First-principles data

* LiIrP2 (P63/mmc): DFT (r2SCAN) mass per unit volume 7.86 g/cm3, ΔE vs. competing phases 210 meV/atom, cohesive energy 4.51 eV/atom
* tetragonal Tl2HgSiSe4 (I-42m): r2SCAN+rVV10 mass per unit volume 7.39 g/cm3, ΔE vs. competing phases -1 meV/atom, cohesive energy 3.11 eV/atom; vs experimental value: density 7.39 g/cm³ (tetragonal, X-ray density)
* KNbO2 (P63/mmc): r2SCAN+rVV10 mass per unit volume 5.45 g/cm3, ΔE vs. competing phases -7 meV/atom, cohesive energy 5.74 eV/atom
* monoclinic BaSnS2 (P2_1/c): DFT-PBE mass per unit volume 4.37 g/cm3, ΔE vs. competing phases -17 meV/atom, cohesive energy 4.12 eV/atom; vs experimental value: density 4.65 g/cm³ (monoclinic, calculated from X-ray cell)
* tetragonal AcSF (P4/nmm): DFT (r2SCAN) mass per unit volume 7.31 g/cm3, ΔE vs. competing phases -69 meV/atom, cohesive energy 5.97 eV/atom
* monoclinic AgFeCl6 (P2/m): r2SCAN+U+rVV10 mass per unit volume 3.29 g/cm3, ΔE vs. competing phases 40 meV/atom
* triclinic CrReO3F3 (P1): r2SCAN+U mass per unit volume 5.68 g/cm3
* tetragonal KMn4Sb3 (P4/mmm): r2SCAN+rVV10 mass per unit volume 4.98 g/cm3, ΔE vs. competing phases 22 meV/atom, cohesive energy 3.20 eV/atom
* triclinic CsAl2NbO6 (P-1): DFT (r2SCAN) mass per unit volume 4.42 g/cm3, ΔE vs. competing phases 76 meV/atom, cohesive energy 6.08 eV/atom
* MnReCl6 (R3): r2SCAN+U mass per unit volume 3.89 g/cm3, ΔE vs. competing phases 36 meV/atom
* orthorhombic TiOsS2I2 (Imm2): r2SCAN+rVV10 mass per unit volume 6.46 g/cm3, ΔE vs. competing phases 125 meV/atom, cohesive energy 4.50 eV/atom
* monoclinic Y2OsIr3B4 (C2): DFT (r2SCAN) mass per unit volume 11.24 g/cm3, ΔE vs. competing phases 0 meV/atom, cohesive energy 7.03 eV/atom, DOS at E_F 0.41 per eV per atom
* tetragonal BaSr2CoO5 (I4/mcm): DFT (r2SCAN) mass per unit volume 5.43 g/cm3, ΔE vs. competing phases -7 meV/atom, cohesive energy 5.19 eV/atom
* monoclinic BeF2 (C2/c): DFT (r2SCAN) mass per unit volume 2.41 g/cm3, ΔE vs. competing phases -2037 meV/atom, cohesive energy 5.35 eV/atom; vs experimental value: BeF2 (amorphous): density 1.98 g/cm³; BeF2 (phase not stated): cohesive energy 5.13 eV per atom (heats of formation)
* hexagonal LiMgSn (P-6m2): DFT-PBE mass per unit volume 3.87 g/cm3, cohesive energy 2.31 eV/atom, DOS at E_F 0.29 per eV per atom
* orthorhombic FeC2N4H2 (Pnnm): DFT (r2SCAN) mass per unit volume 2.38 g/cm3, ΔE vs. competing phases 175 meV/atom, cohesive energy 4.83 eV/atom